Computed values

r2SCAN predicts that a Zn atom (bonded to 4 O; 3.52 Å from the defect) at an O vacancy (charge +2; the missing O was bonded to 2 Ga and 1 Zn; nearest metals Zn at 2.2 Å, Ga at 2.7 Å, Ga at 3.3 Å, Ga at 3.5 Å and Zn at 3.5 Å) in amorphous gallium zinc oxide with an atomic Ga:Zn ratio of 2:1 (remark: not checked against measurements; a learned potential made the glass; without the cell's charged background, about 0.2 eV higher per unit of positive charge; with the core hole its sign may differ) has an initial-state Zn 1s binding-energy shift (relative to its element's mean in the defect-free film) of -0.26 eV and an initial-state Zn 1s binding-energy shift (relative to the same atom without the defect) of 0.12 eV.
r2SCAN predicts that a Zn atom (bonded to 4 O; 3.48 Å from the defect) at an O vacancy (charge 0; the missing O was bonded to 1 In and 2 Zn; nearest metals Zn at 1.6 Å, Zn at 1.7 Å, In at 1.8 Å, Zn at 2.8 Å and In at 3.0 Å) in amorphous In-Ga-Zn oxide (In:Ga:Zn = 1:1:4) (remark: not checked against measurements; a learned potential made the glass; with the core hole its sign may differ) has an initial-state Zn 1s binding-energy shift (relative to its element's mean in the defect-free film) of -0.53 eV and an initial-state Zn 1s binding-energy shift (relative to the same atom without the defect) of -0.05 eV.
r2SCAN predicts that a Zn atom (bonded to 4 O; 2.70 Å from the defect) at interstitial H (charge -1; as a hydroxyl; nearest metals Zn at 2.5 Å, Zn at 2.6 Å, Ga at 2.7 Å, Zn at 2.7 Å and Ga at 2.7 Å) in amorphous gallium zinc oxide with an atomic Ga:Zn ratio of 1:2 (remark: not checked against measurements; a learned potential made the glass; metals trap two of the electrons, and in HSE06 such forms are almost never as stable as charge +1; includes a lasting rearrangement of the glass; without the cell's charged background, about 0.2 eV higher per unit of positive charge; with the core hole its sign may differ) has an initial-state Zn 1s binding-energy shift (relative to its element's mean in the defect-free film) of -0.11 eV and an initial-state Zn 1s binding-energy shift (relative to the same atom without the defect) of 0.05 eV.
r2SCAN gives a Zn atom (neighbours O at 1.93, 1.95 and 1.97 Å; H at 1.64 Å; nearest metal Ga at 2.92 Å; 1.64 Å from the defect) at an O vacancy with one H 2.2 Å away (charge -1; as H on metal; the missing O was bonded to 2 Ga and 1 Zn; the metals nearest to the vacant site are Ga at 1.4 Å, Ga at 1.6 Å, Zn at 2.4 Å, Ga at 2.7 Å and Zn at 3.1 Å) in amorphous gallium zinc oxide with an atomic Ga:Zn ratio of 5:1 (remark: not checked against measurements; a learned potential made the glass; metals trap two of the electrons; without the cell's charged background, about 0.2 eV higher per unit of positive charge; with the core hole its sign may differ) an initial-state Zn 1s binding-energy shift (relative to its element's mean in the defect-free film) of 0.21 eV and an initial-state Zn 1s binding-energy shift (relative to the same atom without the defect) of -0.48 eV.
r2SCAN predicts that a Zn atom (neighbours O at 1.90, 1.95 and 1.99 Å; nearest metal Zn at 2.82 Å; 2.63 Å from the defect) at interstitial H (charge +1; as a hydroxyl; nearest metals Zn at 2.4 Å, Zn at 2.5 Å, Zn at 2.6 Å, Zn at 2.6 Å and Ga at 2.8 Å) in amorphous gallium zinc oxide with an atomic Ga:Zn ratio of 1:5 (remark: not checked against measurements; a learned potential made the glass; without the cell's charged background, about 0.2 eV higher per unit of positive charge; with the core hole its sign may differ) has an initial-state Zn 1s binding-energy shift (relative to its element's mean in the defect-free film) of 0.89 eV and an initial-state Zn 1s binding-energy shift (relative to the same atom without the defect) of 0.62 eV.
r2SCAN predicts that a Zn atom (bonded to 4 O; 3.38 Å from the defect) at interstitial H (charge -1; as a hydroxyl; nearest metals Zn at 2.4 Å, Ga at 2.4 Å, Ga at 2.6 Å, Ga at 2.8 Å and Zn at 3.1 Å) in amorphous In-Ga-Zn oxide (In:Ga:Zn = 1:3:6) (remark: not checked against measurements; a learned potential made the glass; metals trap two of the electrons, and in HSE06 such forms are almost never as stable as charge +1; without the cell's charged background, about 0.2 eV higher per unit of positive charge; with the core hole its sign may differ) has an initial-state Zn 1s binding-energy shift (relative to its element's mean in the defect-free film) of 0.31 eV and an initial-state Zn 1s binding-energy shift (relative to the same atom without the defect) of 0.08 eV.
r2SCAN predicts that a Zn atom (neighbours O at 1.91, 1.94, 1.98 and 2.14 Å; nearest metal Ga at 2.76 Å; 2.2 Å from the defect) at interstitial H (charge +1; as a hydroxyl; nearest metals Zn at 2.2 Å, Zn at 2.5 Å, Ga at 2.7 Å, Zn at 2.7 Å and Ga at 2.8 Å) in amorphous gallium zinc oxide with an atomic Ga:Zn ratio of 1:1 (remark: not checked against measurements; a learned potential made the glass; includes a lasting rearrangement of the glass; without the cell's charged background, about 0.2 eV higher per unit of positive charge; with the core hole its sign may differ) has an initial-state Zn 1s binding-energy shift (relative to its element's mean in the defect-free film) of 0.23 eV and an initial-state Zn 1s binding-energy shift (relative to the same atom without the defect) of -0.46 eV.
r2SCAN predicts that a Zn atom (bonded to 4 O; 3.71 Å from the defect) at an O vacancy (charge 0; the missing O was bonded to 1 In, 1 Ga and 1 Zn; nearest metals In at 2.3 Å, Zn at 2.3 Å, Ga at 2.6 Å, Ga at 2.6 Å and Zn at 3.2 Å) in amorphous mixed oxide of indium, gallium and zinc in the atomic proportions 1:4:1 (remark: not checked against measurements; a learned potential made the glass; it may ionize in a larger cell; includes a lasting rearrangement of the glass; with the core hole its sign may differ) has an initial-state Zn 1s binding-energy shift (relative to its element's mean in the defect-free film) of -0.33 eV and an initial-state Zn 1s binding-energy shift (relative to the same atom without the defect) of -0.27 eV.
r2SCAN predicts that a Zn atom (bonded to 4 O; 2.43 Å from the defect) at interstitial H (charge +1; as a hydroxyl; nearest metals Zn at 2.4 Å, Zn at 2.4 Å, In at 2.6 Å, Ga at 2.7 Å and In at 2.9 Å) in amorphous mixed oxide of indium, gallium and zinc in the atomic proportions 5:1:6 (remark: not checked against measurements; a learned potential made the glass; without the cell's charged background, about 0.2 eV higher per unit of positive charge; with the core hole its sign may differ) has an initial-state Zn 1s binding-energy shift (relative to its element's mean in the defect-free film) of -0.11 eV and an initial-state Zn 1s binding-energy shift (relative to the same atom without the defect) of 0.40 eV.
r2SCAN predicts that a Zn atom (bonded to 4 O; 3.08 Å from the defect) at an O vacancy (charge +2; the missing O was bonded to 4 Zn; nearest metals Zn at 2.0 Å, Zn at 2.4 Å, Zn at 2.8 Å, Zn at 2.8 Å and Zn at 3.1 Å) in amorphous indium zinc oxide with an atomic In:Zn ratio of 1:2 (remark: not checked against measurements; a learned potential made the glass; includes a lasting rearrangement of the glass; without the cell's charged background, about 0.2 eV higher per unit of positive charge; with the core hole its sign may differ) has an initial-state Zn 1s binding-energy shift (relative to its element's mean in the defect-free film) of 0.22 eV and an initial-state Zn 1s binding-energy shift (relative to the same atom without the defect) of 0.15 eV.
r2SCAN gives a Zn atom (bonded to 3 O; 3.83 Å from the defect) at an O vacancy (charge +2; the missing O was bonded to 1 In and 2 Zn; nearest metals Zn at 2.0 Å, Zn at 2.1 Å, In at 2.2 Å, Zn at 3.4 Å and Zn at 3.6 Å) in amorphous In-Zn oxide (In:Zn = 1:1) (remark: not checked against measurements; a learned potential made the glass; without the cell's charged background, about 0.2 eV higher per unit of positive charge; with the core hole its sign may differ) an initial-state Zn 1s binding-energy shift (relative to its element's mean in the defect-free film) of 0.78 eV and an initial-state Zn 1s binding-energy shift (relative to the same atom without the defect) of 0.18 eV.
r2SCAN predicts that a Zn atom (neighbours O at 1.94, 2.04, 2.11 and 2.43 Å; H at 1.75 Å; nearest metal In at 3.07 Å; 1.75 Å from the defect) at an O vacancy with one H 3.4 Å away (charge -1; as H on metal; the missing O was bonded to 3 In and 1 Zn; the metals nearest to the vacant site are In at 1.7 Å, In at 2.0 Å, In at 2.4 Å, In at 2.5 Å and Zn at 3.7 Å) in amorphous indium zinc oxide with an atomic In:Zn ratio of 5:1 (remark: not checked against measurements; a learned potential made the glass; the structure isn't a minimum in HSE06; it may ionize in a larger cell; metals trap two of the electrons, and in HSE06 such forms are almost never as stable as charge +1; without the cell's charged background, about 0.2 eV higher per unit of positive charge; with the core hole its sign may differ) has an initial-state Zn 1s binding-energy shift (relative to its element's mean in the defect-free film) of 0.74 eV and an initial-state Zn 1s binding-energy shift (relative to the same atom without the defect) of 0.44 eV.